First-principles data

compound; case; functional; remark; result
TiN(001)/m-HfO2(010)/TiN(001) (+3.7 O/nm²); "F on O's site (2.0 Å into the monoclinic HfO2(010) from the electrode's outer plane; nearest its centre are F at 0.0 Å, Hf at 2.2 Å and Ti at 2.2 Å) in a stack"; PBEsol on r2SCAN geometries; "atoms' shifts narrowly missed their lab check; one small model of the interface"; "initial-state O 1s core-level shift (CLS) in binding energy due to the defect for a single atom at 2.8 Å from its centre (higher in value of 2 inequivalent sites there) 0.12 eV; defect-induced N 1s BE shift in the initial-state approximation (one atom, 2.8 Å from the defect center) 0.04 eV; defect-induced N 1s BE shift in the initial-state approximation (one atom, 2.9 Å from the defect center) 0.04 eV; defect-induced Hf 4f BE shift in the initial-state approximation (one atom, 3.0 Å from the defect center) -0.03 eV; defect-induced O 1s BE shift in the initial-state approximation (one atom, 3.0 Å from the defect center) 0.05 eV; defect-induced O 1s BE shift in the initial-state approximation (one atom, 3.1 Å from the defect center) 0.05 eV"
orthorhombic Hf0.5Zr0.5O2 MIM structure (W(001) electrodes, O excess of 6.0 atoms/nm²); "interstitial H (0.4 Å outside the electrode's outer plane that the polarization points towards; nearest its centre are H at 0.0 Å, W at 1.9 Å and W at 1.9 Å) in a stack"; PBEsol on r2SCAN geometries; "atoms' shifts narrowly missed their lab check; one small model of the interface; the stack has a lower, rebuilt form"; defect-induced O 1s BE shift in the initial-state approximation (one atom, 4.1 Å from the defect center) -0.01 eV
SiO2 on the polar planes of SiC (4H polytype); "interstitial H (charge +1; 3.8 Å into the amorphous SiO2 from the interface at the Si face (0001) of 4H-SiC; nearest its centre are H at 0.0 Å, O at 1.0 Å and H at 2.0 Å) in a stack"; PBEsol on HSE06 geometries; "atoms' shifts narrowly missed their lab check; one small model of the interface; a bond of the stack has broken"; "defect-induced O 1s BE shift in the initial-state approximation (one atom, 1.0 Å from the defect center) 2.00 eV; defect-induced O 1s BE shift in the initial-state approximation (one atom, 2.1 Å from the defect center) 0.95 eV; defect-induced Si 2p BE shift in the initial-state approximation (one atom, 2.2 Å from the defect center) 1.09 eV; defect-induced O 1s BE shift in the initial-state approximation (one atom, 2.6 Å from the defect center) 0.93 eV; initial-state O 1s BE shift due to the defect for the atom with the lower of 2 distinct values 2.8 Å from its center 0.70 eV; initial-state O 1s core-level shift (CLS) in binding energy due to the defect for a single atom at 2.8 Å from its centre (higher in value of 2 inequivalent sites there) 2.19 eV"
SiO2 on the polar faces of GaN; "O vacancy (charge +2; 3.6 Å into the amorphous SiO2 from the interface at the Ga face (0001) of GaN; nearest its centre are O at 2.3 Å, O at 2.5 Å and Si at 2.5 Å) in a stack"; PBEsol on HSE06 geometries; "atoms' shifts narrowly missed their lab check; one small model of the interface; atoms move off their sites"; "defect-induced O 1s BE shift in the initial-state approximation (one atom, 2.8 Å from the defect center) 1.72 eV; initial-state Si 2p BE shift due to the defect for the atom with the lower of 2 distinct values 2.8 Å from its center 0.76 eV; initial-state Si 2p core-level shift (CLS) in binding energy due to the defect for a single atom at 2.8 Å from its centre (higher in value of 2 inequivalent sites there) 1.92 eV; defect-induced O 1s BE shift in the initial-state approximation (one atom, 2.9 Å from the defect center) 1.61 eV; defect-induced Si 2p BE shift in the initial-state approximation (one atom, 2.9 Å from the defect center) 1.34 eV; defect-induced O 1s BE shift in the initial-state approximation (one atom, 3.1 Å from the defect center) 1.53 eV"
amorphous Al2O3 on amorphous InGaZnO4; "O vacancy with added N (charge +2; spin moment 1 μB; 2.6 Å into the amorphous InGaZnO4 from the interface; nearest its centre are N at 0.0 Å, O at 1.3 Å and Ga at 1.9 Å) in a stack"; PBEsol on HSE06 geometries; "atoms' shifts narrowly missed their lab check; one small model of the interface; includes a wider rearrangement of the stack; atoms move off their sites"; "initial-state O 1s core-level shift (CLS) in binding energy due to the defect for a single atom at 2.9 Å from its centre (higher in value of 2 inequivalent sites there) 0.45 eV; defect-induced O 1s BE shift in the initial-state approximation (one atom, 3.0 Å from the defect center) 0.18 eV; defect-induced O 1s BE shift in the initial-state approximation (one atom, 3.2 Å from the defect center) -0.04 eV; defect-induced Zn 2p BE shift in the initial-state approximation (one atom, 3.2 Å from the defect center) 0.25 eV; defect-induced O 1s BE shift in the initial-state approximation (one atom, 3.3 Å from the defect center) 0.39 eV; initial-state O 1s BE shift due to the defect for the atom with the lower of 2 distinct values 3.5 Å from its center 0.25 eV"
nitrided SiO2 film on the Si(001) substrate; "Si dangling bond (backed by three Si) with added F (charge 0; 0.6 Å into the Si from the interface; nearest its centre are F at 0.8 Å, Si at 0.8 Å and Si at 2.7 Å) in a stack"; PBEsol on HSE06 geometries; "atoms' shifts narrowly missed their lab check; one small model of the interface"; "defect-induced O 1s BE shift in the initial-state approximation (one atom, 3.7 Å from the defect center) -0.01 eV; defect-induced Si 2p BE shift in the initial-state approximation (one atom, 3.7 Å from the defect center) -0.05 eV; defect-induced Si 2p BE shift in the initial-state approximation (one atom, 3.8 Å from the defect center) 0.02 eV; defect-induced O 1s BE shift in the initial-state approximation (one atom, 3.9 Å from the defect center) -0.02 eV; average initial-state Si 2p BE shift due to the defect for 2 atoms 3.9 Å from its center 0.01 eV; defect-induced O 1s BE shift in the initial-state approximation (one atom, 4.0 Å from the defect center) -0.04 eV"
orthorhombic Hf0.5Zr0.5O2(100) film on an amorphous SiO2 substrate; "O vacancy (charge -2; 1.8 Å into the orthorhombic Hf0.5Zr0.5O2 from the interface; nearest its centre are Zr at 1.8 Å, Hf at 1.8 Å and Zr at 2.1 Å) in a stack"; PBEsol on HSE06 geometries; "atoms' shifts narrowly missed their lab check; one small model of the interface; the alloy is an ordered stand-in"; "defect-induced O 1s BE shift in the initial-state approximation (one atom, 2.8 Å from the defect center) -0.39 eV; defect-induced O 1s BE shift in the initial-state approximation (one atom, 2.9 Å from the defect center) -0.50 eV; initial-state O 1s BE shift due to the defect for the atom with the lower of 2 distinct values 3.0 Å from its center -0.47 eV; initial-state O 1s core-level shift (CLS) in binding energy due to the defect for a single atom at 3.0 Å from its centre (higher in value of 2 inequivalent sites there) -0.40 eV; defect-induced O 1s BE shift in the initial-state approximation (one atom, 3.1 Å from the defect center) -0.29 eV; defect-induced Hf 4f BE shift in the initial-state approximation (one atom, 3.2 Å from the defect center) -0.42 eV"
TiN(001)/amorphous Al2O3/TiN(001) with an excess of 5.2 O atoms nm⁻²; "N vacancy (in the electrode's outer plane; nearest its centre are O at 0.1 Å, Ti at 2.1 Å and Ti at 2.2 Å) in a stack"; PBEsol on r2SCAN geometries; "atoms' shifts narrowly missed their lab check; one small model of the interface; the stack has a lower, rebuilt form; includes a wider rearrangement of the stack; atoms move off their sites"; "defect-induced O 1s BE shift in the initial-state approximation (one atom, 0.1 Å from the defect center) 1.16 eV; defect-induced Ti 2p BE shift in the initial-state approximation (one atom, 2.1 Å from the defect center) 0.09 eV; initial-state Ti 2p binding-energy shift caused by the defect (one atom 2.2 Å from the defect's centre, the 4th highest in value of 4 sorts there) 0.01 eV; defect-induced Ti 2p core-level binding energy shift (initial-state approximation, single atom at 2.2 Å from the defect centre, 3rd highest in value of 4 groups there) 0.09 eV; defect-induced Ti 2p BE shift without final-state effects (one atom 2.2 Å from the defect center, 2nd highest signed value of the 4 site types there) 0.17 eV; defect-induced Ti 2p BE shift without final-state effects (one atom 2.2 Å from the defect center, maximum signed value of the 4 site types there) 0.41 eV"
amorphous In3GaZn2O8 capped with amorphous Al2O3; "O vacancy with added N (charge 0; spin moment 1 μB; 5.3 Å into the amorphous Al2O3 from the interface; nearest its centre are N at 0.0 Å, Al at 1.9 Å and Al at 2.0 Å) in a stack"; PBEsol on HSE06 geometries; "atoms' shifts narrowly missed their lab check; one small model of the interface"; "initial-state O 1s BE shift due to the defect for the atom with the lower of 2 distinct values 2.8 Å from its center 0.03 eV; initial-state O 1s core-level shift (CLS) in binding energy due to the defect for a single atom at 2.8 Å from its centre (higher in value of 2 inequivalent sites there) 0.10 eV; initial-state O 1s BE shift due to the defect for the atom with the lower of 2 distinct values 2.9 Å from its center -0.14 eV; initial-state O 1s core-level shift (CLS) in binding energy due to the defect for a single atom at 2.9 Å from its centre (higher in value of 2 inequivalent sites there) 0.00 eV; initial-state O 1s BE shift due to the defect for the atom with the lower of 2 distinct values 3.0 Å from its center -0.10 eV; initial-state O 1s core-level shift (CLS) in binding energy due to the defect for a single atom at 3.0 Å from its centre (higher in value of 2 inequivalent sites there) 0.01 eV"
amorphous Al2O3 capped with amorphous ZrO2; "O vacancy (charge 0; 3.1 Å into the amorphous ZrO2 from the interface; nearest its centre are Zr at 2.4 Å, O at 2.5 Å and Zr at 2.5 Å) in a stack"; PBEsol on HSE06 geometries; "atoms' shifts narrowly missed their lab check; one small model of the interface; includes a wider rearrangement of the stack"; "initial-state O 1s BE shift due to the defect for the atom with the lower of 2 distinct values 3.6 Å from its center -0.10 eV; initial-state O 1s core-level shift (CLS) in binding energy due to the defect for a single atom at 3.6 Å from its centre (higher in value of 2 inequivalent sites there) -0.02 eV; defect-induced Al 2p BE shift in the initial-state approximation (one atom, 3.7 Å from the defect center) -0.13 eV; defect-induced O 1s BE shift in the initial-state approximation (one atom, 3.7 Å from the defect center) -0.07 eV; defect-induced O 1s BE shift in the initial-state approximation (one atom, 3.8 Å from the defect center) -0.07 eV"
amorphous SiO2 capped with amorphous HfO2; "O vacancy (charge +2; 3.1 Å into the amorphous SiO2 from the interface; nearest its centre are O at 1.3 Å, O at 2.0 Å and Si at 2.2 Å) in a stack"; PBEsol on HSE06 geometries; "atoms' shifts narrowly missed their lab check; one small model of the interface; includes a wider rearrangement of the stack"; "initial-state O 1s core-level shift (CLS) in binding energy due to the defect for a single atom at 2.7 Å from its centre (higher in value of 2 inequivalent sites there) 0.78 eV; defect-induced Si 2p BE shift in the initial-state approximation (one atom, 2.7 Å from the defect center) 0.42 eV; defect-induced O 1s BE shift in the initial-state approximation (one atom, 2.9 Å from the defect center) 0.38 eV; defect-induced Si 2p BE shift in the initial-state approximation (one atom, 3.0 Å from the defect center) 1.04 eV; defect-induced O 1s BE shift in the initial-state approximation (one atom, 3.1 Å from the defect center) 0.34 eV; defect-induced O 1s BE shift in the initial-state approximation (one atom, 3.3 Å from the defect center) 0.71 eV"
amorphous SiO2 capped with amorphous Al2O3; "interstitial H (charge +1; 1.9 Å into the amorphous SiO2 from the interface; nearest its centre are H at 0.0 Å, O at 1.0 Å and O at 2.2 Å) in a stack"; PBEsol on HSE06 geometries; "atoms' shifts narrowly missed their lab check; one small model of the interface"; "initial-state O 1s core-level shift (CLS) in binding energy due to the defect for a single atom at 3.0 Å from its centre (higher in value of 2 inequivalent sites there) 0.77 eV; defect-induced O 1s BE shift in the initial-state approximation (one atom, 3.1 Å from the defect center) 0.67 eV; defect-induced Si 2p BE shift in the initial-state approximation (one atom, 3.1 Å from the defect center) 0.85 eV; defect-induced O 1s BE shift in the initial-state approximation (one atom, 3.3 Å from the defect center) 0.10 eV; defect-induced O 1s BE shift in the initial-state approximation (one atom, 3.4 Å from the defect center) 0.88 eV; defect-induced Si 2p BE shift in the initial-state approximation (one atom, 3.5 Å from the defect center) 0.77 eV"
amorphous SiO2 on amorphous InGaZnO4; "O vacancy with added 2 H (charge +2; 1.0 Å into the amorphous SiO2 from the interface; nearest its centre are H at 1.3 Å, Si at 1.6 Å and O at 1.8 Å) in a stack"; PBEsol on HSE06 geometries; "atoms' shifts narrowly missed their lab check; one small model of the interface; includes a wider rearrangement of the stack"; defect-induced O 1s BE shift in the initial-state approximation (one atom, 4.7 Å from the defect center) 0.14 eV
SiO2/Si0.75Ge0.25(110) strained to Si; "Si dangling bond (backed by two O and one Si) (charge +1; 1.0 Å into the amorphous SiO2 from the interface; nearest its centre are Si at 0.0 Å, O at 1.6 Å and O at 1.6 Å) in a stack"; PBEsol on HSE06 geometries; "atoms' shifts narrowly missed their lab check; one small model of the interface"; "defect-induced O 1s BE shift in the initial-state approximation (one atom, 3.1 Å from the defect center) 0.60 eV; defect-induced O 1s BE shift in the initial-state approximation (one atom, 3.4 Å from the defect center) 0.53 eV; average initial-state Si 2p BE shift due to the defect for 2 atoms 3.6 Å from its center 0.49 eV; average initial-state O 1s BE shift due to the defect for 2 atoms 3.7 Å from its center 0.51 eV; defect-induced O 1s BE shift in the initial-state approximation (one atom, 3.8 Å from the defect center) 0.39 eV; defect-induced Ge 2p BE shift in the initial-state approximation (one atom, 3.9 Å from the defect center) 0.46 eV"
HfSiO4/Si(001); "Si dangling bond (backed by three Si) (charge +1; 1.0 Å into the Si from the interface; nearest its centre are Si at 0.0 Å, Si at 2.3 Å and Si at 2.3 Å) in a stack"; PBEsol on HSE06 geometries; "atoms' shifts narrowly missed their lab check; one small model of the interface"; average initial-state O 1s BE shift due to the defect for 2 atoms 4.3 Å from its center 0.12 eV
amorphous HfO2 on amorphous In2O3; "O vacancy with added 2 H (charge +4; 0.3 Å into the amorphous In2O3 from the interface; nearest its centre are O at 1.7 Å, Hf at 1.9 Å and O at 2.0 Å) in a stack"; PBEsol on HSE06 geometries; "atoms' shifts narrowly missed their lab check; one small model of the interface; includes a wider rearrangement of the stack; atoms move off their sites; the passivant doesn't stay bonded at the defect"; "defect-induced O 1s BE shift in the initial-state approximation (one atom, 1.7 Å from the defect center) 0.68 eV; defect-induced Hf 4f BE shift in the initial-state approximation (one atom, 1.9 Å from the defect center) 0.41 eV; defect-induced O 1s BE shift in the initial-state approximation (one atom, 2.0 Å from the defect center) 0.85 eV; defect-induced In 3d BE shift in the initial-state approximation (one atom, 2.5 Å from the defect center) 0.52 eV; defect-induced O 1s BE shift in the initial-state approximation (one atom, 2.5 Å from the defect center) 0.49 eV; defect-induced O 1s BE shift in the initial-state approximation (one atom, 2.6 Å from the defect center) 1.57 eV"
SiO2 on Si0.5Ge0.5(001) strained to Si; "Si dangling bond (backed by one Ge, one O and one Si) (charge 0; spin moment 1 μB; 0.7 Å into the Si0.5Ge0.5 from the interface; nearest its centre are Si at 0.0 Å, O at 1.6 Å and Si at 2.3 Å) in a stack"; PBEsol on HSE06 geometries; "atoms' shifts narrowly missed their lab check; one small model of the interface; the alloy is an ordered stand-in"; "defect-induced O 1s BE shift in the initial-state approximation (one atom, 3.9 Å from the defect center) -0.05 eV; defect-induced Ge 2p BE shift in the initial-state approximation (one atom, 3.9 Å from the defect center) 0.02 eV; defect-induced O 1s BE shift in the initial-state approximation (one atom, 4.0 Å from the defect center) -0.01 eV"
HfO2/Si(001); "Si dangling bond (backed by three Si) with Sb in place of the Si (charge 0; 0.3 Å into the Si from the interface; nearest its centre are Sb at 0.0 Å, Si at 2.5 Å and Si at 2.6 Å) in a stack"; PBEsol on HSE06 geometries; "atoms' shifts narrowly missed their lab check; one small model of the interface"; "defect-induced O 1s BE shift in the initial-state approximation (one atom, 4.0 Å from the defect center) -0.03 eV; average initial-state O 1s BE shift due to the defect for 2 atoms 4.1 Å from its center -0.01 eV"
amorphous InGaZnO4 capped with amorphous HfO2; "O vacancy (charge +2; 6.5 Å into the amorphous InGaZnO4 from the interface; nearest its centre are Zn at 2.4 Å, In at 2.6 Å and Ga at 2.7 Å) in a stack"; PBEsol on HSE06 geometries; "atoms' shifts narrowly missed their lab check; one small model of the interface"; "initial-state O 1s core-level shift (CLS) in binding energy due to the defect for a single atom at 3.6 Å from its centre (higher in value of 2 inequivalent sites there) 0.42 eV; defect-induced Zn 2p BE shift in the initial-state approximation (one atom, 3.7 Å from the defect center) 0.40 eV; defect-induced O 1s BE shift in the initial-state approximation (one atom, 3.7 Å from the defect center) 0.24 eV; defect-induced Ga 2p BE shift in the initial-state approximation (one atom, 3.8 Å from the defect center) 0.13 eV"
sandwich of m-phase HfO2(010) between tungsten (110) slabs (oxygen content raised by 5.6 atoms per nm²); "Al on Hf's site (3.0 Å into the monoclinic HfO2(010) from the electrode's outer plane; nearest its centre are Al at 0.0 Å, O at 1.9 Å and O at 1.9 Å) in a stack"; PBEsol on r2SCAN geometries; "atoms' shifts narrowly missed their lab check; one small model of the interface"; "defect-induced O 1s core-level binding energy shift (initial-state approximation, single atom at 1.9 Å from the defect centre, 3rd highest in value of 3 groups there) -0.31 eV; defect-induced O 1s BE shift without final-state effects (one atom 1.9 Å from the defect center, 2nd highest signed value of the 3 site types there) -0.24 eV; defect-induced O 1s BE shift without final-state effects (one atom 1.9 Å from the defect center, maximum signed value of the 3 site types there) -0.15 eV; initial-state O 1s BE shift due to the defect for the atom with the lower of 2 distinct values 2.0 Å from its center -0.35 eV; average initial-state O 1s BE shift due to the defect for the 2 atoms in the higher-valued of 2 groups 2.0 Å from its center -0.15 eV; average initial-state Hf 4f BE shift due to the defect for 2 atoms 3.2 Å from its center 0.05 eV"
TiN(001)/a-HfO2/a-SiO2/TiN(001) with 1.7 nm⁻² of excess O; "La on Hf's site (2.9 Å into the amorphous HfO2 from the electrode's outer plane; nearest its centre are La at 0.0 Å, O at 2.2 Å and O at 2.3 Å) in a stack"; PBEsol on r2SCAN geometries; "atoms' shifts narrowly missed their lab check; one small model of the interface; includes a wider rearrangement of the stack"; "defect-induced O 1s BE shift in the initial-state approximation (one atom, 2.2 Å from the defect center) -0.43 eV; initial-state O 1s BE shift due to the defect for the atom with the lower of 2 distinct values 2.3 Å from its center -0.40 eV; initial-state O 1s core-level shift (CLS) in binding energy due to the defect for a single atom at 2.3 Å from its centre (higher in value of 2 inequivalent sites there) -0.20 eV; defect-induced O 1s BE shift in the initial-state approximation (one atom, 2.4 Å from the defect center) -0.32 eV; initial-state O 1s BE shift due to the defect for the atom with the lower of 2 distinct values 2.5 Å from its center -0.31 eV; initial-state O 1s core-level shift (CLS) in binding energy due to the defect for a single atom at 2.5 Å from its centre (higher in value of 2 inequivalent sites there) -0.01 eV"
Si4O5N2 on Si(001); "Si dangling bond (backed by two N and one O) (charge +1; 1.4 Å into the amorphous Si4O5N2 from the interface; nearest its centre are Si at 0.0 Å, O at 1.6 Å and N at 1.7 Å) in a stack"; PBEsol on HSE06 geometries; "atoms' shifts narrowly missed their lab check; one small model of the interface"; "initial-state O 1s BE shift due to the defect for the atom with the lower of 2 distinct values 3.7 Å from its center 0.45 eV; initial-state O 1s core-level shift (CLS) in binding energy due to the defect for a single atom at 3.7 Å from its centre (higher in value of 2 inequivalent sites there) 0.73 eV; defect-induced O 1s BE shift in the initial-state approximation (one atom, 3.8 Å from the defect center) 0.29 eV"
amorphous InGa3Zn2O8 capped with amorphous Al2O3; "Ga vacancy with added 2 H (charge -1; 2.4 Å into the amorphous InGa3Zn2O8 from the interface; nearest its centre are H at 1.2 Å, H at 1.3 Å and O at 1.6 Å) in a stack"; PBEsol on HSE06 geometries; "atoms' shifts narrowly missed their lab check; one small model of the interface; includes a wider rearrangement of the stack"; "defect-induced O 1s BE shift in the initial-state approximation (one atom, 1.6 Å from the defect center) 0.06 eV; initial-state O 1s BE shift due to the defect for the atom with the lower of 2 distinct values 1.9 Å from its center -0.59 eV; initial-state O 1s core-level shift (CLS) in binding energy due to the defect for a single atom at 1.9 Å from its centre (higher in value of 2 inequivalent sites there) 0.00 eV; defect-induced Zn 2p BE shift in the initial-state approximation (one atom, 2.3 Å from the defect center) -0.54 eV; defect-induced Ga 2p BE shift in the initial-state approximation (one atom, 2.6 Å from the defect center) -0.27 eV; defect-induced O 1s BE shift in the initial-state approximation (one atom, 2.6 Å from the defect center) -0.37 eV"
Mo(110)/a-Al2O3/Mo(110) MIM structure with 6.2 added oxygen atoms per nm²; "Mo on Al's site (1.9 Å into the amorphous Al2O3 from the electrode's outer plane; nearest its centre are Mo at 0.0 Å, O at 2.0 Å and O at 2.1 Å) in a stack"; PBEsol on r2SCAN geometries; "atoms' shifts narrowly missed their lab check; one small model of the interface; the stack has a lower, rebuilt form; includes a wider rearrangement of the stack"; "defect-induced O 1s BE shift in the initial-state approximation (one atom, 2.0 Å from the defect center) -0.21 eV; initial-state O 1s BE shift due to the defect for the atom with the lower of 2 distinct values 2.1 Å from its center -0.18 eV; initial-state O 1s core-level shift (CLS) in binding energy due to the defect for a single atom at 2.1 Å from its centre (higher in value of 2 inequivalent sites there) 0.35 eV; defect-induced O 1s BE shift in the initial-state approximation (one atom, 2.2 Å from the defect center) -0.32 eV; defect-induced Mo 3d BE shift in the initial-state approximation (one atom, 2.5 Å from the defect center) -0.41 eV; defect-induced Mo 3d BE shift in the initial-state approximation (one atom, 2.7 Å from the defect center) -0.29 eV"